Computed values

Si: the Si(001) surface with 1 F, 1 Si and 1 H added, structure b881d2 was studied in PBEsol, where its energy from the start equals -0.60 eV.